Calculated properties

compound	space group	system	theory	remark	result
Pt2GeSi2	P-1, No. 2	neutral silicon vacancy (5-fold site), 30 atoms/cell	HSEsol	-	near-Fermi-level density of states (DOS, window half-width ≈ 0.4 eV) 0.267 states/eV per atom
AuSc4SeS2	P2/m, No. 10	neutral scandium vacancy (next to 1 Au, 3 S and 2 Se), 32 atoms/cell	DFT-HSE06	-	near-Fermi-level density of states (DOS, window half-width ≈ 0.4 eV) 0.416 states/eV per atom
VY3O6	R-3, No. 148	-	DFT-PBEsol	-	near-Fermi-level density of states (DOS, window half-width ≈ 0.4 eV) 0.385 states/eV per atom; spin polarisation of the electronic states near the Fermi level 100 %; largest local spin magnetic moment μ_spin 1.640 μ_B
InCaGe	P63/mmc, No. 194	-	OFR2	-	near-Fermi-level density of states (DOS, window half-width ≈ 0.4 eV) 0.207 states/eV per atom
Al2Ti	Cmmm, No. 65	-	optB88-vdW	-	near-Fermi-level density of states (DOS, window half-width ≈ 0.4 eV) 0.484 states/eV per atom
Ni6ErYSi4	P6/mmm, No. 191	-	DFT-r2SCAN	not the ground state	near-Fermi-level density of states (DOS, window half-width ≈ 0.4 eV) 0.770 states/eV per atom; spin polarisation of the electronic states near the Fermi level -28.10 %; largest local spin magnetic moment μ_spin 2.660 μ_B
ordered TaWS1.5Se2.5	P3m1, No. 156	neutral selenium vacancy (site 1 of 5), 48 atoms/cell	r²SCAN+SOC	-	near-Fermi-level density of states (DOS, window half-width ≈ 0.4 eV) 0.345 states/eV per atom
δ-Ni2Al3	-	lead on the nickel site, sublattice concentration 1/12	v2-sregTM	-	near-Fermi-level density of states (DOS, window half-width ≈ 0.4 eV) 0.230 states/eV per atom
Sn3TaSe8	P-3m1, No. 164	-	vdW-DF-C09	-	near-Fermi-level density of states (DOS, window half-width ≈ 0.4 eV) 0.214 states/eV per atom
Sn2CuNi	Pmma, No. 51	lithium on the nickel site, sublattice concentration 1/8	DFT-PBEsol	-	near-Fermi-level density of states (DOS, window half-width ≈ 0.4 eV) 0.467 states/eV per atom
Sc4Au3Ge	R-3m	neutral Au vacancy (next to 6 Au and 8 Sc), 32-atom cell	r²SCAN+SOC	doubtful: the average over energy may be far from the value at the Fermi level itself, and can even change the other way	near-Fermi-level density of states (DOS, window half-width ≈ 0.4 eV) 0.728 states/eV per atom
Hf3TiSe4Te4	P3m1	-	DFT (LDA)	-	near-Fermi-level density of states (DOS, window half-width ≈ 0.4 eV) 0.374 states/eV per atom
Sn2MnZr3Hf3	P-62m, No. 189	-	rev-vdW-DF2	-	near-Fermi-level density of states (DOS, window half-width ≈ 0.4 eV) 1.021 states/eV per atom
Mg6CrMnO8	P4/mmm	neutral O interstitial, 32-atom cell	DFT-r2SCAN	-	near-Fermi-level density of states (DOS, window half-width ≈ 0.4 eV) 0.043 states/eV per atom; spin polarisation of the electronic states near the Fermi level 99.99 %; total magnetization of the cell 16 μ_B; largest local spin magnetic moment μ_spin 4.221 μ_B
PbSi5Ge6	P3m1, No. 156	neutral lead antisite on the silicon site (site 4 of 5), 36 atoms/cell	DFT-r2SCAN	-	near-Fermi-level density of states (DOS, window half-width ≈ 0.4 eV) 0.145 states/eV per atom
ordered NbW0.5Mo1.5	Cmmm, No. 65	-	DFT-r2SCAN	-	near-Fermi-level density of states (DOS, window half-width ≈ 0.4 eV) 0.520 states/eV per atom
Cr2Ti6C3N5	P1, No. 1	neutral carbon vacancy (site 2 of 3), 32 atoms/cell	DFT (LDA)	-	near-Fermi-level density of states (DOS, window half-width ≈ 0.4 eV) 0.438 states/eV per atom; spin polarisation of the electronic states near the Fermi level 3.39 %; total magnetization of the cell 6.857 μ_B; largest local spin magnetic moment μ_spin 1.970 μ_B
InScMgCa	F-43m, No. 216	cadmium on the magnesium site, sublattice concentration 1/8	DFT-HSE06	-	near-Fermi-level density of states (DOS, window half-width ≈ 0.4 eV) 0.473 states/eV per atom
Ga7Ag2Sr3	C2/m, No. 12	neutral silver vacancy, 36 atoms/cell	BLYP	-	near-Fermi-level density of states (DOS, window half-width ≈ 0.4 eV) 0.403 states/eV per atom
Cu3BaS3	R-3, No. 148	chlorine on the sulfur site, sublattice concentration 1/12	DFT-HSE06	doubtful: the average over energy may be far from the value at the Fermi level itself, and can even change the other way	near-Fermi-level density of states (DOS, window half-width ≈ 0.4 eV) 0.391 states/eV per atom
InPdPtY	P-3m1, No. 164	-	MGGAC	-	near-Fermi-level density of states (DOS, window half-width ≈ 0.4 eV) 0.515 states/eV per atom
BiCa2O4	Fd-3m, No. 227	neutral calcium vacancy, 56 atoms/cell	DFT (LDA)	-	near-Fermi-level density of states (DOS, window half-width ≈ 0.4 eV) 0.291 states/eV per atom
AlV3Zr2	R-3m, No. 166	-	DFT-HSE06	-	near-Fermi-level density of states (DOS, window half-width ≈ 0.4 eV) 1.165 states/eV per atom
VMo3S4Te4	Imm2, No. 44	neutral sulfur vacancy (next to 2 Mo and 1 V), 24 atoms/cell	HSEsol	-	near-Fermi-level density of states (DOS, window half-width ≈ 0.4 eV) 0.101 states/eV per atom
In2Pt9W	P4/mmm, No. 123	zinc on the platinum site (site 1 of 4), 11.1% Zn doping	DFT-HSE06	-	near-Fermi-level density of states (DOS, window half-width ≈ 0.4 eV) 0.474 states/eV per atom
RuMo4Ti3N8	Cm, No. 8	-	DFT-HSE06	-	near-Fermi-level density of states (DOS, window half-width ≈ 0.4 eV) 0.236 states/eV per atom
NiFe2Hf3	P4/mmm, No. 123	-	DFT-HSE06	-	near-Fermi-level density of states (DOS, window half-width ≈ 0.4 eV) 0.504 states/eV per atom
Hf3Ta2S5Se5	P3m1	I substituting for S (site 1 of 5), 1 in 15	DFT (LDA)	-	near-Fermi-level density of states (DOS, window half-width ≈ 0.4 eV) 0.340 states/eV per atom
IrV3Zr2	P63/mmc, No. 194	neutral vanadium antisite on the iridium site, 36 atoms/cell	DFT-HSE06	-	near-Fermi-level density of states (DOS, window half-width ≈ 0.4 eV) 0.755 states/eV per atom
4H(b)-TaSe2	-	nickel on the tantalum site (site 2 of 2), sublattice concentration 1/12	DFT-HSE06	doubtful: the cells may be in different spin or electronic states, so their differences needn't come from the stated change	near-Fermi-level density of states (DOS, window half-width ≈ 0.4 eV) 0.340 states/eV per atom; spin polarisation of the electronic states near the Fermi level -9.02 %; total magnetization of the cell 4.658 μ_B
AgLa4Mg3	P4/mmm, No. 123	palladium on the silver site, sublattice concentration 1/4	DFT-r2SCAN	-	near-Fermi-level density of states (DOS, window half-width ≈ 0.4 eV) 0.947 states/eV per atom
MnAu7	I4/mmm	-	DFT-r2SCAN	-	near-Fermi-level density of states (DOS, window half-width ≈ 0.4 eV) 0.328 states/eV per atom; largest local spin magnetic moment μ_spin 4.316 μ_B